Relaxed structures from a DFT study of interstitial O near the interface of amorphous Al2O3 on amorphous In3GaZn2O8

They can include metastable forms and reference structures, such as a clean host or a free molecule. Learned potentials proposed many of the starting structures, and made any amorphous part.

A periodic cell (Al52Ga10In30O159Zn20, charge -2), relaxed in r2SCAN:
271
Lattice="11 0 0 0 11 0 0 0 26.1985" pbc="T T T"
O 7.538 9.44 0.233
O 0.365 10.121 0.203
In 8.321 3.497 0.269
In 2.56 3.737 0.589
O 5.584 7.123 0.604
Zn 3.574 0.346 0.723
Zn 6.871 0.177 0.793
Ga 5.754 5.229 1.021
O 9.269 5.167 0.993
O 5.977 3.156 1.109
In 3.502 7.453 1.075
In 9.4 9.138 1.089
O 1.347 7.766 1.157
O 3.871 5.201 1.393
In 0.11 6.067 1.391
Zn 0.048 2.458 1.555
O 9.178 2.261 1.685
O 3.284 9.69 1.717
O 3.291 2.032 1.891
Zn 1.345 9.739 1.95
O 1.053 3.988 2.254
O 5.839 0.099 2.439
O 9.431 7.504 2.419
O 0.856 0.833 2.549
O 8.851 10.527 2.589
O 6.539 5.609 2.738
Zn 8.472 5.707 2.679
In 5.343 2.12 2.765
O 3.934 7.27 3.147
Zn 4.117 5.17 3.393
Ga 10.34 0.126 3.487
Ga 2.336 1.572 3.465
Zn 8.851 2.729 3.508
O 0.561 6.533 3.609
O 0.25 9.469 3.642
In 4.276 9.466 3.562
O 7.151 1.964 3.942
O 9.43 4.502 4.013
Ga 10.176 7.747 4.134
O 4.707 3.508 4.171
O 6.149 8.924 4.195
In 7.263 10.707 4.172
O 3.501 0.361 4.276
In 0.637 4.447 4.288
Zn 2.309 7.13 4.275
In 6.424 6.881 4.55
O 10.004 1.497 4.612
O 2.662 5.292 4.799
O 1.751 2.589 4.895
O 8.53 7.144 5.034
O 2.926 8.713 5.233
Zn 1.17 9.511 5.407
In 6.278 2.876 5.629
O 8.787 10.169 5.645
O 6.841 4.995 5.662
O 10.82 8.127 5.916
Zn 4.274 0.502 6.046
O 6.299 0.502 5.983
In 8.952 4.972 6.073
In 3.087 3.93 6.229
O 0.116 4.889 6.274
O 5.169 6.948 6.257
In 9.166 1.056 6.511
Zn 1.154 1.629 6.564
O 4.455 2.387 6.594
O 8.089 2.953 6.752
In 8.843 8.404 6.897
O 1.089 10.685 6.9
Zn 0.36 6.593 7.074
In 3.877 8.231 7.141
Zn 5.878 5.501 7.311
O 10.573 2.148 7.471
O 4.288 10.272 7.581
O 9.343 6.414 7.669
O 2.088 2.881 7.782
O 1.754 7.768 7.9
O 4.151 4.753 8.029
In 6.431 10.769 7.998
O 7.162 8.754 8.083
Ga 0.879 9.485 8.26
O 8.363 0.57 8.42
In 3.979 2.547 8.697
O 5.948 1.759 8.877
In 7.786 2.807 8.88
O 6.81 4.847 8.906
O 10.144 9.15 8.87
In 0.322 3.056 9.158
Zn 8.608 5.636 9.301
O 4.395 8.013 9.255
O 9.404 3.889 9.766
In 3.913 10.065 9.831
O 3.253 1.017 9.897
Zn 2.179 7.499 9.861
O 1.778 9.619 9.873
In 4.752 5.255 10.011
In 6.555 8.234 10.06
In 9.258 0.105 10.245
O 6.017 10.308 10.175
O 10.903 1.285 10.279
O 1.718 3.857 10.456
O 8.477 7.234 10.465
Ga 10.113 8.121 10.479
Zn 1.546 0.46 10.677
O 4.527 3.293 10.682
O 0.456 6.939 10.737
Zn 5.918 1.515 10.848
O 7.937 1.697 10.889
O 3.124 6.321 11.052
O 5.986 6.441 11.167
Ga 2.925 2.918 11.597
O 9.814 9.576 11.645
In 1.276 5.372 11.996
O 3.654 9.514 11.995
In 9.093 2.94 12.065
Zn 7.873 6.456 12.212
O 2.104 1.41 12.285
In 4.459 7.453 12.264
O 6.237 8.617 12.483
O 5.234 1.281 12.607
O 10.793 3.926 12.57
O 8.028 4.666 12.747
Zn 5.365 10.371 12.749
O 2.849 4.217 12.9
O 10.028 1.295 13.267
O 8.652 7.684 13.545
Ga 9.869 9.101 13.503
Ga 0.842 1.453 13.593
In 2.381 9.356 13.645
O 0.523 8.37 13.858
O 3.385 7.457 13.967
Ga 5.844 2.153 14.081
O 7.685 2.399 14.108
O 0.639 5.714 14.161
O 5.715 3.992 14.327
Al 10.866 4.168 14.325
Al 7.635 4.239 14.421
Zn 3.843 4.506 14.407
In 7.023 8.515 14.521
O 1.327 10.932 14.509
O 6.071 10.334 14.589
O 0.932 2.837 14.778
O 9.285 10.008 15.025
In 9.104 1.189 15.193
Al 0.536 7.134 15.162
O 9.361 4.067 15.269
O 7.337 5.731 15.441
O 5.036 1.595 15.705
O 3.046 9.352 15.689
Al 3.608 7.607 15.816
O 4.015 5.752 15.936
O 5.545 7.637 15.851
Al 5.929 0.105 16.144
O 1.907 6.897 16.226
O 10.122 7.409 16.168
Al 1.801 10.51 16.222
O 2.981 3.535 16.258
Al 5.747 5.778 16.366
O 7.502 0.739 16.461
Al 8.623 6.523 16.462
Al 1.229 2.607 16.558
O 7.928 8.241 16.612
Al 2.321 5.187 16.666
Al 9.56 9.302 16.741
O 2.114 1.112 16.829
O 10.421 1.992 16.761
Al 4.5 2.845 16.875
O 0.631 4.347 16.949
O 0.367 9.725 16.97
Al 9.735 3.635 17.191
O 5.742 4.112 17.201
O 5.441 9.87 17.33
Al 6.333 8.237 17.459
O 8.843 5.206 17.645
O 8.113 2.818 17.776
O 6.566 6.387 17.925
O 3.962 7.745 17.858
Al 7.272 4.302 18.127
O 8.845 10.335 18.05
Al 8.052 1.006 18.178
O 2.638 10.266 18.236
O 4.224 1.995 18.366
O 2.551 5.284 18.415
Al 4.097 9.408 18.368
Al 2.537 1.123 18.67
O 1.449 2.602 18.692
Al 0.939 9.59 18.682
Al 2.813 6.92 18.929
Al 1.083 4.381 19.042
O 6.484 0.587 19.097
O 10.261 3.586 19.098
O 1.49 7.981 19.196
O 6.677 8.499 19.207
O 10.384 9.039 19.41
O 0.797 0.263 19.463
Al 10.843 1.919 19.471
O 0.083 5.785 19.483
O 9.258 1.154 19.601
Al 7.196 6.805 19.648
Al 5.11 1.543 19.861
O 7.469 4.726 19.859
Al 9.439 5.066 19.882
Al 9.389 10.386 19.92
O 8.918 6.835 19.971
Al 10.743 7.434 19.952
O 4.527 9.388 20.156
Al 6.393 10.046 20.162
O 3.391 0.92 20.35
O 3.531 6.742 20.522
O 5.888 2.856 20.896
O 1.883 4.309 20.855
O 5.975 6.409 20.892
O 7.974 10.085 20.937
O 0.482 1.939 21.206
Al 0.857 0.197 21.337
Al 6.136 4.654 21.275
Al 4.857 7.79 21.292
O 5.596 0.374 21.354
Al 3.778 10.527 21.438
O 2.051 9.883 21.531
O 9.776 4.688 21.644
Al 2.976 5.491 21.61
O 10.321 10.451 21.642
O 0.164 7.423 21.665
Al 1.418 3.093 22.037
O 6.145 8.754 22.063
Al 6.457 1.719 22.195
O 4.383 4.565 22.2
Al 1.706 8.169 22.383
Al 0.156 5.753 22.521
Al 7.611 9.501 22.541
O 3.603 8.275 22.561
O 8.134 2.169 22.671
O 7.177 4.78 22.799
O 1.944 6.306 22.771
Al 8.754 3.896 22.857
O 2.782 2.379 22.959
O 0.694 4.051 23.274
Al 10.462 10.018 23.326
O 3.964 10.899 23.265
O 0.947 0.433 23.423
O 9.013 8.864 23.422
Al 4.144 3.37 23.482
O 5.588 2.344 23.644
O 7.06 10.965 23.575
Al 2.604 0.829 23.824
O 10.119 5.963 23.934
O 0.753 8.834 23.852
O 5.028 6.42 24.081
Al 8.348 1.197 24.183
Al 6.575 5.724 24.197
Al 4.12 7.866 24.181
Al 5.397 10.728 24.3
Al 9.308 7.394 24.423
O 9.309 3.51 24.527
O 9.784 0.262 24.551
O 7.593 7.072 24.809
O 5.336 9.053 24.837
Al 0.01 4.039 24.878
Al 0.472 0.669 25.306
O 4.017 3.37 25.263
O 2.798 8.024 25.331
O 2.313 0.69 25.519
O 7.445 1.739 25.614
Al 5.68 2.546 25.561
O 6.597 4.577 25.552
Al 1.006 8.454 25.616
O 5.175 0.714 25.787
O 0.382 2.417 25.79
O 10.248 7.832 25.849
Al 6.544 8.158 25.78
O 1.053 5.003 25.957

A periodic cell (Al52Ga10In30O159Zn20, charge -2), relaxed in r2SCAN:
271
Lattice="11 0 0 0 11 0 0 0 26.1985" pbc="T T T"
O 0.36 10.137 0.201
In 8.317 3.498 0.27
O 7.524 9.43 0.261
In 2.526 3.745 0.587
O 5.576 7.103 0.612
Zn 6.864 0.183 0.81
Zn 3.552 0.376 0.763
Ga 5.736 5.214 1.039
O 9.263 5.178 0.974
O 5.95 3.171 1.134
In 3.494 7.445 1.091
In 9.397 9.148 1.109
O 1.344 7.785 1.18
O 3.851 5.199 1.408
In 0.108 6.078 1.413
Zn 0.027 2.475 1.567
O 9.158 2.265 1.694
O 3.287 9.701 1.722
O 3.291 2.058 1.918
Zn 1.346 9.756 1.951
O 1.042 3.996 2.258
O 9.433 7.502 2.425
O 5.839 0.105 2.458
O 0.854 0.84 2.551
O 8.853 10.545 2.588
O 6.541 5.608 2.747
Zn 8.472 5.705 2.671
In 5.332 2.127 2.795
O 3.946 7.273 3.15
Zn 4.119 5.18 3.404
Ga 10.34 0.131 3.501
Ga 2.333 1.571 3.473
Zn 8.85 2.745 3.516
O 0.577 6.531 3.607
O 0.249 9.473 3.634
In 4.296 9.474 3.557
O 7.154 1.973 3.945
O 9.445 4.515 4.005
Ga 10.192 7.743 4.13
O 4.718 3.531 4.207
O 6.165 8.919 4.199
In 7.275 10.706 4.172
O 3.524 0.376 4.276
In 0.655 4.445 4.297
Zn 2.322 7.136 4.28
O 10.026 1.524 4.606
In 6.441 6.878 4.559
O 2.665 5.299 4.812
O 1.771 2.594 4.9
O 8.55 7.143 5.036
O 2.953 8.725 5.217
Zn 1.192 9.51 5.382
In 6.314 2.873 5.645
O 8.843 10.172 5.603
O 6.872 4.99 5.677
O 10.862 8.111 5.898
Zn 4.299 0.494 6.049
O 6.331 0.49 5.979
In 8.976 4.986 6.065
In 3.144 3.923 6.214
O 5.16 6.91 6.239
O 0.131 4.87 6.281
In 9.205 1.05 6.498
Zn 1.195 1.624 6.563
O 4.496 2.374 6.604
O 8.139 2.946 6.748
In 8.898 8.411 6.877
O 1.15 10.68 6.874
Zn 0.402 6.58 7.071
In 3.906 8.234 7.123
Zn 5.896 5.493 7.322
O 10.621 2.076 7.518
O 4.318 10.269 7.581
O 9.389 6.416 7.66
O 2.13 2.88 7.766
O 1.803 7.763 7.87
O 7.179 8.71 8.009
In 6.46 10.738 7.985
O 4.188 4.737 8.051
Ga 0.943 9.477 8.23
O 8.395 0.529 8.388
In 4.016 2.538 8.701
O 10.19 9.129 8.784
O 5.99 1.728 8.866
In 7.829 2.783 8.864
O 6.849 4.827 8.907
In 0.394 3.048 9.156
O 4.418 8.001 9.225
Zn 8.654 5.602 9.267
O 9.462 3.868 9.742
Zn 2.255 7.513 9.841
O 3.285 1.009 9.899
O 1.819 9.628 9.853
In 3.971 10.061 9.86
In 4.788 5.235 10.042
In 6.586 8.171 9.979
O 6.095 10.229 10.147
In 9.305 0.078 10.199
O 10.919 1.312 10.348
O 1.81 3.828 10.444
O 8.505 7.187 10.424
Ga 10.15 8.055 10.362
O 0.515 6.904 10.636
Zn 1.575 0.461 10.676
O 4.603 3.262 10.676
Zn 5.996 1.535 10.829
O 8.011 1.682 10.858
O 3.195 6.349 11.063
O 6.02 6.46 11.173
O 9.848 9.505 11.529
Ga 3.003 2.89 11.613
In 9.225 2.954 11.954
In 1.409 5.389 11.962
O 3.732 9.516 11.993
Zn 7.876 6.34 12.174
O 2.142 1.397 12.297
In 4.512 7.443 12.347
O 10.818 4.066 12.508
O 5.378 1.205 12.559
O 6.273 8.588 12.625
O 7.961 4.509 12.689
Zn 5.488 10.336 12.799
O 2.977 4.217 12.873
O 10.059 1.456 13.33
Ga 9.916 8.915 13.331
O 8.686 7.523 13.479
Ga 0.884 1.508 13.614
In 2.446 9.45 13.639
O 0.624 8.377 13.747
O 3.394 7.544 14.009
Ga 5.843 2.012 14.125
O 0.851 5.741 14.087
O 5.672 3.86 14.264
Al 10.947 4.272 14.254
O 7.683 2.358 14.444
Al 7.493 4.181 14.368
Zn 3.783 4.26 14.549
O 1.312 10.97 14.522
In 7.15 8.544 14.576
O 1.042 2.962 14.721
O 9.271 9.92 14.72
O 6.257 10.445 14.686
Al 0.672 7.156 15.073
O 9.468 4.495 15.232
In 9.164 1.093 15.26
O 4.564 1.453 15.388
O 7.268 5.689 15.384
O 3.06 9.416 15.71
O 4.037 5.775 15.937
O 10.153 7.375 15.928
Al 3.631 7.637 15.858
O 5.567 7.685 15.897
Al 5.578 0.117 16.143
Al 8.909 6.13 16.066
Al 1.78 10.543 16.228
O 1.927 6.911 16.267
O 3.082 3.518 16.351
Al 5.749 5.827 16.409
Al 1.314 2.676 16.504
Al 9.503 9.355 16.468
O 10.501 2.135 16.628
O 7.992 8.325 16.588
Al 2.433 5.199 16.736
O 2.051 1.129 16.871
Al 4.797 2.611 16.872
O 0.271 9.774 16.903
O 6.357 1.444 16.953
O 0.698 4.369 17.037
O 8.624 10.934 16.975
O 5.785 4.13 17.186
Al 9.825 3.664 17.27
O 5.388 9.85 17.374
Al 6.431 8.287 17.455
O 8.878 5.236 17.622
O 8.214 2.864 17.737
O 3.829 7.769 17.893
O 6.526 6.434 17.958
Al 7.786 1.128 18.085
Al 7.312 4.34 18.079
O 2.557 10.265 18.255
O 4.187 1.941 18.408
Al 4.041 9.411 18.404
O 2.532 5.327 18.494
Al 0.777 9.65 18.629
Al 2.525 1.144 18.683
O 1.417 2.58 18.796
Al 2.645 6.996 18.944
Al 1.065 4.389 19.064
O 10.235 3.571 19.158
O 1.275 8.05 19.18
O 6.761 8.563 19.224
O 6.507 0.508 19.289
O 10.085 9.14 19.259
O 9.226 0.984 19.411
O 0.718 0.224 19.539
Al 10.805 1.883 19.477
O 0.031 5.806 19.509
Al 7.158 6.827 19.629
O 7.459 4.709 19.842
Al 5.066 1.486 19.9
Al 9.404 5.074 19.919
Al 10.604 7.494 19.917
O 8.861 6.835 20.039
O 4.503 9.374 20.189
Al 9.419 10.442 20.238
Al 6.381 9.992 20.309
O 3.326 0.887 20.409
O 3.389 6.827 20.543
O 5.891 6.401 20.836
O 5.844 2.84 20.903
O 1.817 4.319 20.878
O 7.962 10.15 21.121
Al 6.092 4.651 21.236
O 0.397 1.923 21.255
Al 4.791 7.782 21.284
Al 0.907 0.21 21.387
O 5.516 0.356 21.468
Al 3.755 10.505 21.507
Al 2.917 5.507 21.595
O 0.103 7.469 21.64
O 2.037 9.859 21.579
O 9.727 4.694 21.678
O 10.378 10.43 21.732
O 6.144 8.735 22.014
Al 1.361 3.095 22.052
Al 6.393 1.732 22.216
O 4.33 4.581 22.178
Al 1.674 8.167 22.386
Al 0.118 5.772 22.5
O 3.599 8.285 22.593
O 8.086 2.133 22.687
Al 7.561 9.465 22.671
O 7.126 4.771 22.776
O 1.891 6.329 22.764
Al 8.693 3.869 22.854
O 2.745 2.392 22.969
O 0.666 4.072 23.281
Al 10.469 10.014 23.425
O 3.906 10.887 23.355
O 0.942 0.433 23.485
Al 4.105 3.4 23.481
O 9.008 8.861 23.494
O 5.549 2.367 23.664
O 7.02 10.922 23.678
Al 2.586 0.876 23.891
O 0.744 8.814 23.882
O 10.156 5.969 23.981
O 5.006 6.402 24.084
Al 8.296 1.171 24.212
Al 6.549 5.703 24.197
Al 4.107 7.853 24.202
Al 5.349 10.726 24.366
O 9.259 3.556 24.519
Al 9.306 7.378 24.471
O 9.758 0.28 24.585
O 7.579 7.052 24.812
O 5.337 9.032 24.848
Al 10.95 4.152 24.868
Al 0.443 0.726 25.347
O 3.985 3.395 25.267
O 2.794 8.02 25.355
O 6.568 4.552 25.548
O 2.28 0.796 25.588
O 7.416 1.748 25.637
Al 5.655 2.579 25.577
Al 1.006 8.451 25.642
O 5.148 0.735 25.827
O 0.314 2.478 25.799
Al 6.541 8.142 25.805
O 10.243 7.833 25.886
O 1.044 5.047 25.968

A periodic cell (Al52Ga10In30O159Zn20), relaxed in r2SCAN:
271
Lattice="11 0 0 0 11 0 0 0 26.1985" pbc="T T T"
O 7.542 9.473 0.243
O 0.329 10.068 0.206
In 8.255 3.517 0.376
In 2.56 3.746 0.634
O 5.55 7.165 0.625
Zn 6.927 0.233 0.805
Zn 3.593 0.335 0.758
O 9.225 5.181 1.016
Ga 5.739 5.274 1.041
O 5.981 3.191 1.144
In 3.47 7.455 1.098
In 9.395 9.099 1.076
O 1.313 7.732 1.154
O 3.86 5.216 1.415
In 0.091 6.027 1.407
Zn 0.052 2.422 1.611
O 9.183 2.24 1.707
O 3.273 9.675 1.738
O 3.298 2.029 1.911
Zn 1.336 9.707 1.954
O 1.042 3.981 2.26
O 5.856 0.106 2.435
O 9.446 7.491 2.419
O 0.868 0.793 2.559
O 8.861 10.504 2.585
Zn 8.462 5.72 2.721
In 5.345 2.12 2.786
O 6.525 5.629 2.76
O 3.929 7.263 3.164
Zn 4.134 5.181 3.415
Ga 10.34 0.091 3.5
Ga 2.348 1.532 3.471
Zn 8.873 2.715 3.534
O 0.57 6.509 3.621
O 0.258 9.438 3.646
In 4.282 9.446 3.572
O 7.164 1.955 3.949
O 9.443 4.493 4.019
Ga 10.195 7.734 4.133
O 4.714 3.513 4.206
O 6.153 8.917 4.216
In 7.273 10.69 4.159
O 3.538 0.351 4.29
In 0.651 4.433 4.31
Zn 2.312 7.116 4.295
O 10.036 1.481 4.616
In 6.426 6.88 4.58
O 2.665 5.281 4.82
O 1.77 2.568 4.886
O 8.546 7.121 5.029
O 2.951 8.698 5.247
Zn 1.189 9.484 5.394
In 6.32 2.865 5.636
O 8.825 10.141 5.613
O 6.858 4.98 5.686
O 10.847 8.095 5.92
O 6.352 0.477 6.007
Zn 4.326 0.478 6.051
In 8.966 4.978 6.068
In 3.146 3.876 6.184
O 0.119 4.837 6.307
O 5.181 6.925 6.287
In 9.166 1.024 6.492
Zn 1.183 1.582 6.529
O 4.515 2.358 6.612
O 8.139 2.937 6.758
In 8.87 8.391 6.88
O 1.173 10.647 6.888
Zn 0.392 6.558 7.074
In 3.886 8.221 7.148
Zn 5.882 5.468 7.329
O 10.618 1.992 7.518
O 4.314 10.272 7.618
O 2.126 2.843 7.743
O 9.366 6.408 7.67
O 1.781 7.74 7.902
In 6.45 10.739 8.027
O 4.171 4.714 8.069
O 7.181 8.722 8.071
Ga 0.913 9.447 8.232
O 8.375 0.542 8.415
In 4.011 2.535 8.692
O 10.168 9.129 8.83
O 5.961 1.705 8.927
In 7.804 2.763 8.862
O 6.833 4.803 8.924
In 0.382 3.033 9.094
Zn 8.629 5.594 9.265
O 4.368 7.992 9.265
O 9.457 3.857 9.737
In 3.935 10.102 9.828
Zn 2.262 7.499 9.863
O 1.8 9.649 9.852
O 3.24 1.076 9.976
In 4.783 5.225 10.039
In 6.571 8.151 10.014
In 9.273 0.07 10.217
O 6.049 10.203 10.234
O 10.852 1.36 10.397
O 1.772 3.752 10.446
Ga 10.139 8.036 10.387
O 8.499 7.154 10.467
Zn 1.49 0.45 10.645
O 4.604 3.263 10.706
O 0.524 6.909 10.687
Zn 5.976 1.719 10.932
O 7.976 1.688 10.895
O 3.179 6.305 11.115
O 5.999 6.423 11.2
Ga 2.984 2.761 11.555
O 9.816 9.497 11.564
In 9.273 2.965 11.875
In 1.4 5.314 11.936
O 3.73 9.505 11.945
Zn 7.877 6.295 12.194
O 2.134 1.271 12.324
In 4.487 7.458 12.327
O 10.777 4.111 12.572
O 6.304 8.542 12.565
Zn 5.561 10.323 12.559
O 5.361 1.208 12.657
O 7.951 4.459 12.713
O 2.879 4.057 12.867
O 10.063 1.375 13.259
Ga 9.897 8.922 13.35
O 8.696 7.501 13.533
In 2.423 9.532 13.537
Ga 0.875 1.481 13.604
O 0.625 8.391 13.735
O 3.401 7.701 14.036
O 0.951 5.68 14.179
Ga 5.923 1.886 14.256
O 5.66 3.739 14.316
Al 10.927 4.279 14.318
Al 7.484 4.13 14.388
Zn 3.83 4.306 14.418
In 7.115 8.529 14.529
O 7.707 2.321 14.569
O 6.083 10.357 14.596
O 1.323 10.948 14.567
O 0.91 2.879 14.772
O 9.296 9.878 14.84
Al 0.717 7.162 15.031
In 9.27 1.074 15.187
O 9.431 4.477 15.288
O 7.204 5.632 15.377
O 3.388 9.727 15.672
O 4.952 1.426 15.827
O 4.011 5.773 15.84
Al 3.684 7.643 15.847
O 5.57 7.689 15.897
Al 4.984 10.635 15.908
O 10.231 7.325 15.959
Al 8.801 6.218 16.1
O 1.969 7.046 16.239
O 2.987 3.553 16.272
Al 1.847 10.57 16.262
Al 5.708 5.805 16.394
O 8.033 8.039 16.504
Al 9.658 9.058 16.464
Al 1.232 2.676 16.56
Al 2.344 5.257 16.637
O 7.974 0.316 16.721
O 10.413 2.083 16.721
O 2.09 1.169 16.867
Al 4.484 2.804 16.921
O 0.398 9.687 16.881
O 0.649 4.4 16.964
Al 9.722 3.685 17.217
O 5.679 4.116 17.202
O 5.449 9.827 17.402
Al 6.491 8.247 17.458
O 8.745 10.31 17.528
O 8.798 5.23 17.623
O 8.009 2.853 17.74
O 3.845 7.768 17.851
O 6.476 6.383 17.972
Al 7.205 4.398 18.114
O 2.629 10.27 18.199
Al 7.939 1.185 18.318
O 4.195 2.006 18.442
O 2.526 5.338 18.399
Al 4.091 9.381 18.437
Al 0.856 9.641 18.639
Al 2.523 1.147 18.721
O 1.426 2.632 18.721
Al 2.693 6.977 18.94
Al 1.064 4.428 19.024
O 10.199 3.572 19.073
O 6.485 0.605 19.161
O 1.347 8.045 19.19
O 6.767 8.542 19.212
O 10.175 9.134 19.248
O 0.027 5.824 19.418
O 0.799 0.265 19.485
O 9.298 1.024 19.472
Al 10.858 1.932 19.474
Al 7.158 6.81 19.668
Al 5.082 1.557 19.946
O 7.439 4.75 19.859
Al 9.401 5.085 19.856
Al 10.637 7.488 19.901
O 8.879 6.853 19.992
O 4.519 9.382 20.181
Al 9.458 10.414 20.209
Al 6.383 10.022 20.258
O 3.332 0.916 20.409
O 3.426 6.807 20.534
O 1.816 4.349 20.86
O 5.912 6.422 20.891
O 5.879 2.86 20.956
O 7.968 10.192 21.04
O 0.449 1.948 21.213
Al 6.111 4.662 21.308
Al 4.811 7.791 21.321
Al 0.941 0.233 21.406
O 5.559 0.389 21.378
O 2.06 9.862 21.534
Al 3.779 10.524 21.491
O 9.796 4.675 21.566
Al 2.916 5.524 21.619
O 0.103 7.478 21.618
O 10.402 10.444 21.692
O 6.146 8.807 21.995
Al 1.357 3.133 22.055
O 4.331 4.602 22.202
Al 6.483 1.713 22.284
Al 1.668 8.183 22.374
Al 0.064 5.784 22.475
O 3.587 8.286 22.59
Al 7.547 9.59 22.64
O 8.146 2.302 22.67
O 7.154 4.86 22.82
O 1.843 6.325 22.77
Al 8.802 4.109 22.933
O 2.732 2.44 22.997
O 0.592 4.063 23.296
O 3.958 10.938 23.296
O 0.982 0.447 23.413
Al 10.439 10.032 23.392
Al 4.117 3.419 23.504
O 8.969 8.922 23.459
O 7.017 0.096 23.562
O 5.562 2.401 23.678
O 9.781 5.902 23.735
Al 2.615 0.88 23.866
O 0.723 8.833 23.853
O 4.97 6.442 24.093
Al 8.503 1.496 24.237
Al 6.522 5.767 24.224
Al 4.101 7.909 24.215
Al 5.393 10.804 24.341
Al 9.216 7.395 24.398
O 9.806 0.33 24.553
O 9.314 3.373 24.579
O 7.52 7.126 24.831
O 5.338 9.104 24.828
Al 0.046 3.853 24.937
Al 0.498 0.609 25.349
O 3.984 3.393 25.291
O 2.775 8.038 25.35
O 2.32 0.619 25.545
O 7.437 1.787 25.644
Al 5.664 2.588 25.584
O 6.569 4.612 25.572
Al 0.982 8.412 25.614
O 5.167 0.764 25.827
O 0.43 2.335 25.847
O 10.232 7.761 25.792
Al 6.512 8.213 25.821
O 0.996 4.95 25.952
